Simulation summary

crystal	case	theory	remark	calculated mean energy of the majority-spin Mo d level in the gap above the valence band edge [eV]	calculated Ed,min − EV for the majority-spin Mo d level in the gap [eV]	calculated top of the spin-majority Mo d states within the gap relative to the valence band maximum [eV]	majority-spin in-gap Mo d level occupation [%]	Mo contribution to the Mo d level within the band gap, majority-spin channel [%]
Zn2SnO4 (P4122) with 12.5% of the Zn sites occupied by Mo (3.1×10²¹ cm⁻³)	periodic array of neutral dopants, site beside 6 O, at the undoped r2SCAN lattice, no spin-orbit coupling	HSE06 on r2SCAN geometries	not checked against measurements; the valence band edge is ill-defined	1.93	1.53	2.13	100	78